MnCoAl12 (Amm2), neutral manganese antisite on the aluminum site (Mn_{Al}) (next to 9 Al and 2 Co), 42-atom cell
functional: DFT (r2SCAN)
remark: doubtful
density of states within about 0.4 eV of the Fermi energy: 0.305 states/eV per atom
DOS spin polarization near EF: -5.68 %
net μ_spin per cell: 4.323 μB
highest spin magnetic moment among all atomic sites: 3.681 μB

MnRhTe (F-43m)
functional: HSEsol
net magnetization: 1.4 Bohr magnetons per atom

Ca3Ag6Sn4Si2 (C2/m)
functional: DFT (PBEsol)
density of states within about 0.4 eV of the Fermi energy: 0.332 states/eV per atom
enthalpy of mixing ΔH_mix from the I4/mmm end members CaAg2Si2 and CaAg2Sn2: 14.05 meV/atom

RbAgH2Br4(010) surface (I222), 8.1 Å film
functional: DFT (r2SCAN)
remark: doubtful: the cells may differ in a second way, such as a distortion that only some of them made, so their differences needn't come from the stated change
surface energy γ: 0.1 J/m2